Formula, System, Functional, Remark, Mean reaction energy (from zero up to this coverage) [eV]
"(0001) surface of α-quartz SiO2 at 9.7 F nm⁻², after substitution of 4.2 O nm⁻² by 2 F apiece", "reaction O(surface) + F2(g) → 2 F(surface) + 1/2 O2(g), 1.44 nm^2 surface supercell", RPBE//r²SCAN+rVV10, not checked against measurements, -3.73